Calculations on Ag4Ca2Sr (Immm, orthorhombic) with DFT-r2SCAN yield a bulk modulus B of 40 GPa.

With r2SCAN+rVV10, we obtain for Mg2SnSiN4 (I-42m) a bulk modulus B of 166 GPa.

Calculations on Pb8Ti8O23 (Pmm2) with DFT-r2SCAN yield a bulk modulus B of 63 GPa.

Calculations on Mo3Ti5 (C2/m, monoclinic) with DFT-r2SCAN yield a bulk modulus B of 148 GPa.

Calculations on Ti3La4O12 (R-3, rhombohedral) with DFT-PBEsol yield a bulk modulus B of 165 GPa.

With DFT-r2SCAN, we obtain for Cr5ZnSe8 (C2/m, monoclinic) a bulk modulus B of 68 GPa.

With DFT-r2SCAN, we obtain for Ti3GeO8 (Amm2, orthorhombic) a bulk modulus B of 220 GPa.

With DFT-r2SCAN, we obtain for In9Ag2Na3 (Immm, orthorhombic) a bulk modulus B of 37 GPa.

Calculations on Pm2SiO4Se (Pbcm, orthorhombic) with DFT-r2SCAN yield a bulk modulus B of 113 GPa.

With r2SCAN+rVV10, we obtain for CaH4P2O8 (P-1, triclinic) a bulk modulus B of 54 GPa.

With r2SCAN+rVV10, we obtain for Sr2Ir2Sn (Immm) a bulk modulus B of 85 GPa.

Calculations on monoclinic V6C5 (C2/m) with DFT-r2SCAN yield a bulk modulus B of 248 GPa.

With DFT-r2SCAN, we obtain for PtTi2N (Cmcm, orthorhombic) a bulk modulus B of 230 GPa.

Calculations on ZnLaCa2 (Cmcm, orthorhombic) with r2SCAN+rVV10 yield a bulk modulus B of 25 GPa.

Calculations on CaAu2 (Imma) with r2SCAN+rVV10 yield a bulk modulus B of 81 GPa.

Calculations on ZnCdSi2P4 (I-4, tetragonal) with DFT-r2SCAN yield a bulk modulus B of 88 GPa.

With DFT-r2SCAN, we obtain for Ta2Tm2C3 (C2/m, monoclinic) a bulk modulus B of 172 GPa.

Calculations on Pd4Si (Cmmm, orthorhombic) with DFT-r2SCAN yield a bulk modulus B of 176 GPa. Experiment gives Pd4Si (amorphous) a bulk modulus of 182 GPa (298 K, metallic glass, derived from measured elastic constants).

With r2SCAN+rVV10, we obtain for In2Na2GeSe6 (Cc, monoclinic) a bulk modulus B of 22 GPa.

With DFT-r2SCAN, we obtain for C15 Zn2Zr a bulk modulus B of 113 GPa.

Calculations on GaHg2CuS4 (I-4, tetragonal) with DFT-r2SCAN yield a bulk modulus B of 70 GPa.

With DFT-r2SCAN, we obtain for RuO3 (P6322) a bulk modulus B of 176 GPa.

With DFT-r2SCAN, we obtain for GaZnY (P63/mmc, hexagonal) a bulk modulus B of 80 GPa.

Calculations on InAsTe3 (P21/c, monoclinic) with DFT-r2SCAN yield a bulk modulus B of 10 GPa.

With r2SCAN+rVV10, we obtain for BiAsO4 (I41/a) a bulk modulus B of 149 GPa.

Calculations on Pt3Ta2S8 (Pbam, orthorhombic) with r2SCAN+rVV10 yield a bulk modulus B of 42 GPa.

Calculations on Y10Ge3Si3 (P-62m) with DFT-r2SCAN yield a bulk modulus B of 75 GPa.

Calculations on AlCr2TiC2 (P63/mmc, hexagonal) with DFT-r2SCAN yield a bulk modulus B of 167 GPa.

Calculations on ZrLa4N5 (I4, tetragonal) with DFT-PBEsol yield a bulk modulus B of 132 GPa.

With r2SCAN+rVV10, we obtain for Ta2KTe4 (C2/m, monoclinic) a bulk modulus B of 37 GPa.

Calculations on HgSbAs (R3m, rhombohedral) with r2SCAN+rVV10 yield a bulk modulus B of 19 GPa.

Calculations on Ni4ErP2 (P42/mnm, tetragonal) with DFT-r2SCAN yield a bulk modulus B of 187 GPa.